First-principles data

Calculations on tetragonal K$_{2}$PtH$_{4}$ [P4$_{2}$/mnm] with r²SCAN yield an E(VB) − E(VB−1) of 0.00 eV.